Calculated properties

[PBEsol] monoclinic Mo2Ta2CN in Pm: ρ(300 K) = 17.8 uOhm cm